Computed values

PdGa5/O-terminated diamond(111)
functional: r²SCAN
interface energy: -3.86 J/m2